[GGA-PBEsol] monoclinic In5GaAs2Sb4 (space group Pm, No. 6), point defect Sb_i^×, periodic cell with 24 atoms: N(E) within ~0.4 eV of EF = 0.449 states/eV per atom
[vdW-DF-C09] monoclinic ordered ZrSe1.5Te0.5 (space group C2/m, No. 12): N(E) within ~0.4 eV of EF = 0.196 states/eV per atom
[WC] hexagonal Nb7C3N4 (space group P-6m2, No. 187), point defect P_N (site 2 of 2), 8.33% P-doped: N(E) within ~0.4 eV of EF = 0.484 states/eV per atom
[GGA-PBEsol] Ti2C (space group I41/amd), P substituting for C, 1 in 8: N(E) within ~0.4 eV of EF = 0.614 states/eV per atom
[OFR2] PtPd2Al (space group Fmmm), neutral Al-on-Pd antisite (12-fold site), 32-atom cell: N(E) within ~0.4 eV of EF = 0.470 states/eV per atom
[optPBE-vdW] rhombohedral Ge2Si5C5Sn2 (space group R3m, No. 160), point defect Pb_Ge (site 2 of 2), substitution level 1/6: N(E) within ~0.4 eV of EF = 0.157 states/eV per atom
[GGA-PBEsol] Zn2Cr3O8 (space group C2/m): N(E) within ~0.4 eV of EF = 0.493 states/eV per atom, DOS spin polarization near EF = 99.99 %, maximum site-projected spin moment = 1.862 μ_B
[r²SCAN] hexagonal CaPd3Ge2 (space group P6_3/mmc, No. 194): N(E) within ~0.4 eV of EF = 0.432 states/eV per atom
[GGA-PBEsol] monoclinic Pd2Ag5 (space group C2/m, No. 12), point defect Pb_Ag (site 1 of 3), substitution level 1/20: N(E) within ~0.4 eV of EF = 0.308 states/eV per atom
[r2SCAN+SOC] monoclinic WTi2SnS8 (space group C2/m, No. 12), point defect W_i^×, periodic cell with 36 atoms: N(E) within ~0.4 eV of EF = 0.319 states/eV per atom
[BEEF-vdW] La12In3Al (space group P4/mmm): N(E) within ~0.4 eV of EF = 1.343 states/eV per atom
[GGA-PBEsol] tetragonal Pd4Bi3 (space group I4/mmm, No. 139), point defect C_i^×, periodic cell with 35 atoms: N(E) within ~0.4 eV of EF = 0.404 states/eV per atom
[r2SCAN+rVV10] triclinic ordered PtSe1.4Te0.6 (space group P1, No. 1): N(E) within ~0.4 eV of EF = 0.278 states/eV per atom
[HSEsol] Ge2SbSe3 (space group P-1): N(E) within ~0.4 eV of EF = 0.186 states/eV per atom
[rMS-RPBEl] tetragonal V2Cr3 (space group I4/mmm, No. 139), point defect Sn_V, substitution level 1/10: N(E) within ~0.4 eV of EF = 0.876 states/eV per atom
[HISS] orthorhombic ZrTi5Ga2C2 (space group Amm2, No. 38): N(E) within ~0.4 eV of EF = 0.426 states/eV per atom, ΔH_mix relative to Ti3GaC (Cmcm) and Zr3GaC (Cmcm) = 19.91 meV per atom